{"formula": "AsIn₄NPSb", "sg": "#8", "case": "+0.75% uniaxial strain along [010]", "xc": "HSE06", "energy relative to the unstrained cell [meV/atom]": 0.397, "uniaxial stress, positive in tension [GPa]": 0.716}
{"formula": "Ca₂KRbSb₂", "sg": "#99", "xc": "PBEsol", "lowest optical phonon at the zone centre (negative if imaginary) [cm⁻¹]": 47.53, "mean electronic relative permittivity": 6.250, "mean lattice thermal conductivity at 300 K [W/(m K)]": 1.004, "lattice thermal conductivity across the c axis at 300 K [W/(m K)]": 1.211, "lattice thermal conductivity along the c axis at 300 K [W/(m K)]": 0.591, "mean lattice thermal conductivity at 300 K with a single isotope of each element [W/(m K)]": 1.018}
{"formula": "PbSSe₃Zn₃", "sg": "#25", "case": "on the lattice of PbCd3SSe3", "xc": "PBEsol", "remark": "without LO-TO splitting", "top optical phonon [cm⁻¹]": 213}
{"formula": "LuO₈V₂Y", "sg": "#119", "xc": "r2SCAN+D3(BJ)-ATM", "static permittivity": 11.3}
{"formula": "AlB₂N₃", "sg": "#8", "case": "-2% uniaxial strain along [100]", "xc": "vdW-DF-cx", "volume [Å³ per atom]": 8.6}
{"formula": "Sc2In2YN5", "sg": "R-3m", "xc": "AM05", "volume [Å³ per atom]": 12.3}
{"formula": "BaGa₂O₄", "sg": "#182", "xc": "LDA", "volume [Å³ per atom]": 15.2}
{"formula": "PdPtS₂", "sg": "#47", "xc": "LDA", "theoretical band gap [eV]": 0.00}
{"formula": "Al₅NiRu₄", "sg": "#123", "xc": "PBEsol", "elastic constant C33 [GPa]": 335.8, "elastic constant C44 [GPa]": 124.0, "Poisson's ratio (Hill average)": 0.277, "longitudinal speed of sound in a polycrystal [km/s]": 6.785, "transverse speed of sound in a polycrystal [km/s]": 3.769, "elastic Debye temperature [K]": 532.6}
{"formula": "Hf₂N₂O", "sg": "#139", "xc": "CAM-B3LYP", "theoretical smallest direct gap [eV]": 6.375}
{"formula": "MgHgS2", "sg": "R3m", "xc": "N12", "lowest optical phonon at the zone centre (negative if imaginary) [cm⁻¹]": 53.89}
{"formula": "CrTi₄", "sg": "#87", "case": "+1.5% biaxial strain in the (001) plane", "xc": "r2SCAN", "density of states within about 0.2 eV of the Fermi level [states/eV per atom]": 1.278, "energy relative to the unstrained cell [meV/atom]": 4.643, "mean in-plane stress, positive in tension [GPa]": 3.028}
{"formula": "In₇PSb₆", "sg": "#119", "xc": "OFR2", "remark": "doubtful: it includes the strain energy of another functional's geometry", "energy of formation [eV per atom]": -0.17}
{"formula": "Fe₃N₂", "sg": "#139", "case": "+1.5% uniaxial strain along [100]", "xc": "r2SCAN", "remark": "not the ground state", "net moment [μB per atom]": 0.00}
{"formula": "Mo3WO12", "sg": "P1", "xc": "PBEsol", "mean electronic relative permittivity": 6.039, "long-wavelength refractive index (mean over directions)": 2.457}
{"formula": "LiNaNb₂O₆", "sg": "#25", "xc": "SevenNet-l3i5 (machine-learned potential)", "volume [Å³ per atom]": 13.2}